LaO$_6$Pb$_2$Ta (space group P4/mmm) by r2SCAN → formation energy -2.17 eV atom⁻¹
SrZrNi10 (space group P6/mmm) by PBEsol (remark: doubtful: it includes the strain energy of another functional's geometry) → formation energy -0.09 eV atom⁻¹
HfSi$_4$Ti$_3$ (space group Pm) by LDA → formation energy -0.86 eV atom⁻¹
Li2SrTaNbO7 (space group P4/nmm) by PBE (remark: doubtful: it includes the strain energy of another functional's geometry) → formation energy -2.77 eV atom⁻¹